Simulation summary

crystal; system; functional; remark; segregation energy from an interstitial site in bulk CoSi (negative if bound) (most stable site) [eV]
interstitial F at the coincidence interface of B20 CoSi(001) with two sheets of graphene; 0.77 nm² per solute atom, 4:15 coincidence of surface unit cells, 15° in-plane rotation, strain in graphene of 0.8% and -3%; rev-vdW-DF2; "not checked against measurements; an idealized interface, with no sites tried inside the graphene; the interface was relaxed in a higher electronic state"; -5.37